Simulation summary

We ran r2SCAN on Ir$_{2}$RhHf$_{4}$ (R$\bar{3}$m, #166) and found that its g(E$_{F}$) is 0.61 per eV per atom.

When Y$_{6}$CP$_{2}$Te$_{3}$ (C2/m, #12) is calculated with r2SCAN, the g(E$_{F}$) is 0.33 per eV per atom.